We ran LAK ΔSCF on r²SCAN geometries on a Zn atom (neighbours O at 1.85, 1.97, 2.05 and 2.29 Å; nearest metal Zn at 2.67 Å; 2.03 Å from the defect) at an O vacancy (charge +2; the missing O was bonded to 4 Zn; nearest metals Zn at 1.9 Å, Zn at 2.0 Å, Zn at 2.1 Å, Zn at 2.9 Å and Zn at 3.3 Å) in non-crystalline In-Zn oxide of metal composition In:Zn = 1:5 (remark: not checked against measurements; a learned potential made the glass; without the cell's charged background, about 0.2 eV higher per unit of positive charge) and found that its ΔBE(Zn 2p) relative to the Zn mean in the defect-free film is 0.49 eV. We ran r²SCAN ΔSCF on a Zn atom (with a share of the trapped electrons; neighbours O at 1.92 and 1.99 Å; nearest metal Zn at 2.43 Å; 4.69 Å from the defect) at interstitial H (charge -1; as a hydroxyl; nearest metals Zn at 2.5 Å, Zn at 2.5 Å, In at 2.7 Å, In at 2.9 Å and Zn at 3.0 Å) in non-crystalline In-Zn oxide of metal composition In:Zn = 1:2 (remark: not checked against measurements; a learned potential made the glass; it may ionize in a larger cell; metals trap two of the electrons, and in HSE06 such forms are almost never as stable as charge +1; includes a lasting rearrangement of the glass; without the cell's charged background, about 0.2 eV higher per unit of positive charge) and found that its ΔBE(Zn 2p) relative to the Zn mean in the defect-free film is 0.38 eV. When a Zn atom (with a share of the trapped electrons; neighbours O at 1.95, 2.08 and 2.39 Å; nearest metal Ga at 2.36 Å; 2.25 Å from the defect) at interstitial H (charge -1; as a hydroxyl; nearest metals Zn at 2.2 Å, Ga at 2.6 Å, Ga at 2.7 Å, Ga at 2.8 Å and Ga at 2.9 Å) in non-crystalline Ga-Zn oxide of metal composition Ga:Zn = 5:1 is calculated with HSE06 ΔSCF on r²SCAN geometries (remark: not checked against measurements; a learned potential made the glass; metals trap two of the electrons; includes a lasting rearrangement of the glass; without the cell's charged background, about 0.2 eV higher per unit of positive charge), the ΔBE(Zn 2p) relative to the Zn mean in the defect-free film is 0.21 eV. When a Zn atom (with a share of the trapped electrons; neighbours O at 1.94, 2.02 and 2.11 Å; nearest metal Ga at 2.58 Å; 1.56 Å from the defect) at an O vacancy with one H 2.3 Å away (charge -1; as H on metal; the missing O was bonded to 1 In and 2 Ga; the metals nearest to the vacant site are Ga at 1.5 Å, Zn at 1.6 Å, Zn at 2.3 Å, Ga at 2.5 Å and Ga at 3.0 Å) in InGaZnO4 in the amorphous state is calculated with HSE06 ΔSCF on r²SCAN geometries (remark: not checked against measurements; a learned potential made the glass; metals trap two of the electrons, and in HSE06 such forms are almost never as stable as charge +1; without the cell's charged background, about 0.2 eV higher per unit of positive charge), the ΔBE(Zn 2p) relative to the Zn mean in the defect-free film is -0.24 eV. When the Zn(Ga)–Li(i) center in zinc-blende GaAs (charge 0, atom: Zn with 4 As at 2.43 to 2.50 Å and 1 Li at 2.79 Å, part of the defect) is calculated with r²SCAN ΔSCF (remark: such values missed their lab check, which had only other elements; one k-point can split like atoms by about 0.3 eV), the Zn 2p core-level binding energy shift relative to substitutional Zn on the Ga site in charge state -1 is 0.36 eV, the Zn 2p initial-state CLS vs. Zn_Ga (q = -1) is 0.37 eV and the final-state screening term in ΔEB(Zn 2p) relative to Zn_Ga(q = -1) is -0.01 eV. When a Zn atom (neighbours O at 1.89, 2.00, 2.00 and 2.03 Å; nearest metal In at 3.01 Å; 2.49 Å from the defect) at interstitial H (charge +1; as a hydroxyl; nearest metals Zn at 2.5 Å, Zn at 2.5 Å, In at 2.7 Å, In at 3.0 Å and In at 3.0 Å) in non-crystalline In-Zn oxide of metal composition In:Zn = 1:1 is calculated with r²SCAN ΔSCF (remark: not checked against measurements; a learned potential made the glass; without the cell's charged background, about 0.2 eV higher per unit of positive charge), the ΔBE(Zn 2p) relative to the Zn mean in the defect-free film is 0.13 eV. When a Zn atom (neighbours O at 1.92, 1.99, 2.06 and 2.27 Å; nearest metal Ga at 2.84 Å; 2.79 Å from the defect) at interstitial H (charge +1; as a hydroxyl; nearest metals Zn at 2.3 Å, Zn at 2.5 Å, Ga at 2.6 Å, Zn at 2.8 Å and Ga at 2.9 Å) in amorphous Ga-Zn oxide (Ga:Zn = 1:2) is calculated with r²SCAN ΔSCF (remark: not checked against measurements; a learned potential made the glass; includes a lasting rearrangement of the glass; without the cell's charged background, about 0.2 eV higher per unit of positive charge), the ΔBE(Zn 2p) relative to the Zn mean in the defect-free film is 0.46 eV. When the nearest metal to an H on metal at an O vacancy holding one H (charge -1; with two electrons trapped on metals) in non-crystalline Ga-Zn oxide of metal composition Ga:Zn = 1:1 is calculated with LAK ΔSCF on r²SCAN geometries (remark: not checked against measurements; a learned potential made the glass; without the cell's charged background, about 0.2 eV higher per unit of positive charge; some sites may ionize in a larger cell; some sites aren't minima in HSE06; some sites include a lasting rearrangement of the glass), the Zn 2p XPS binding-energy shift from the element's average in the defect-free film (mean over 11 Zn-occupied sites) is -0.04 eV, the minimum Zn 2p core-level binding-energy shift over 11 Zn sites (relative to the Zn mean in the defect-free film) is -0.55 eV and the Zn 2p chemical shift with respect to the average Zn 2p binding energy in the defect-free film, highest of 11 sites where that atom is zinc is 0.56 eV. We ran HSE06 ΔSCF on r²SCAN geometries on a Zn atom (with a share of the trapped electrons; neighbours O at 1.93, 2.06 and 2.09 Å; nearest metal Ga at 2.47 Å; 1.67 Å from the defect) at an O vacancy holding one H (charge -1; as H on metal; the missing O was bonded to 1 Ga and 3 Zn; nearest metals Zn at 1.7 Å, Ga at 1.8 Å, Zn at 2.1 Å, Zn at 2.1 Å and Ga at 3.4 Å) in a-In–Ga–Zn–O with cation ratio In:Ga:Zn = 1:3:6 (remark: not checked against measurements; a learned potential made the glass; it may ionize in a larger cell; metals trap two of the electrons, and in HSE06 such forms are almost never as stable as charge +1; without the cell's charged background, about 0.2 eV higher per unit of positive charge) and found that its ΔBE(Zn 2p) relative to the Zn mean in the defect-free film is -0.29 eV. We ran HSE06 ΔSCF on r²SCAN geometries on a Zn atom (with a share of the trapped electrons; neighbours O at 1.97, 2.03 and 2.28 Å; nearest metal Ga at 2.36 Å; 2.78 Å from the defect) at interstitial H (charge -1; as a hydroxyl; nearest metals Zn at 2.2 Å, Ga at 2.2 Å, In at 2.7 Å, Zn at 2.8 Å and Ga at 3.1 Å) in a-In–Ga–Zn–O with cation ratio In:Ga:Zn = 1:2:1 (remark: not checked against measurements; a learned potential made the glass; metals trap two of the electrons, and in HSE06 such forms are almost never as stable as charge +1; without the cell's charged background, about 0.2 eV higher per unit of positive charge) and found that its ΔBE(Zn 2p) relative to the Zn mean in the defect-free film is -0.10 eV. We ran LAK ΔSCF on r²SCAN geometries on a Zn atom (neighbours O at 1.99, 2.05 and 2.06 Å; H at 1.60 Å; nearest metal Zn at 2.70 Å; 1.6 Å from the defect) at an O vacancy holding two H (charge 0; as two H on metals; the missing O was bonded to 2 In and 2 Zn; nearest metals In at 2.2 Å, In at 2.2 Å, Zn at 2.4 Å, Zn at 3.1 Å and Zn at 3.1 Å) in amorphous In-Ga-Zn oxide (In:Ga:Zn = 2:1:3) (remark: not checked against measurements; a learned potential made the glass) and found that its ΔBE(Zn 2p) relative to the Zn mean in the defect-free film is 0.25 eV. We ran HSE06 ΔSCF on r²SCAN geometries on a Zn atom (with a share of the trapped electrons; neighbours O at 1.98, 2.03 and 2.08 Å; nearest metal Zn at 2.86 Å; 4.31 Å from the defect) at interstitial H (charge -1; as a hydroxyl; nearest metals In at 2.4 Å, In at 2.5 Å, Zn at 2.6 Å, Zn at 2.8 Å and In at 3.0 Å) in non-crystalline In-Zn oxide of metal composition In:Zn = 1:3 (remark: not checked against measurements; a learned potential made the glass; it may ionize in a larger cell; metals trap two of the electrons, and in HSE06 such forms are almost never as stable as charge +1; without the cell's charged background, about 0.2 eV higher per unit of positive charge) and found that its ΔBE(Zn 2p) relative to the Zn mean in the defect-free film is -0.29 eV. When a Zn atom (bonded to 1 N at 1.90 Å and 3 O at 1.96 to 2.18 Å; bonded to the added N; 0.1 Å into the amorphous Al2O3 from the interface) at an O vacancy with 2 N in place of 2 O beside it (charge 0; 0.7 Å into the amorphous Al2O3 from the interface) in a stack of amorphous Al2O3 on amorphous InGaZn4O7 is calculated with PBEsol ΔSCF on HSE06 geometries (remark: atoms' shifts narrowly missed their lab check; one small model of the interface; includes a wider rearrangement of the stack; atoms move off their sites; includes this model's interface dipole), the core-level shift (CLS) of Zn 2p from its mean binding energy inside the pristine (defect-free) amorphous InGaZn4O7 is 0.44 eV, the initial-state component of the Zn 2p binding-energy shift, referenced to the average peak position inside the pristine a-InGaZn4O7 is 0.57 eV and the final-state shift ΔEFS(Zn 2p) vs. the mean line inside a-InGaZn4O7 without the defect is -0.13 eV. When Hf on Al's site next to Zn on Al's site in α-Al2O3 (R-3c) (charge 0, atom: Zn with 6 O at 1.90 to 2.31 Å, part of the defect) is calculated with HSE06 ΔSCF on r²SCAN geometries (remark: such values missed their lab check, which had only other elements), the Zn 2p core-level binding energy shift relative to substitutional Zn on the Al site in charge state -1 is 0.73 eV. We ran PBEsol ΔSCF on HSE06 geometries on a Zn atom (bonded to 1 N at 1.91 Å and 3 O at 1.92 to 2.08 Å; bonded to the added N; 0.5 Å into the amorphous InGaZnO4 from the interface) at an O vacancy with added N (charge +1; 0.3 Å into the amorphous InGaZnO4 from the interface) in a stack of amorphous SiO2 on amorphous InGaZnO4 (remark: atoms' shifts narrowly missed their lab check; one small model of the interface; includes a wider rearrangement of the stack) and found that its Zn 2p core-level shift (CLS) referenced to the same atom in the defect-free cell is 0.39 eV, its Zn 2p core-level shift in the initial-state approximation, with respect to the same atom in the absence of the defect is 0.60 eV and its ΔEB^final(Zn 2p), screening term only, vs. the same atom without the defect is -0.21 eV. When a Zn atom (neighbours O at 1.89, 1.91, 1.92 and 2.05 Å; nearest metal Ga at 2.78 Å) in non-crystalline Ga-Zn oxide of metal composition Ga:Zn = 2:1 (defect-free, quenched sample 5) is calculated with r²SCAN ΔSCF (remark: not checked against measurements; a learned potential made the glass), the ΔBE(Zn 2p) relative to the Zn mean in the defect-free film is -0.22 eV.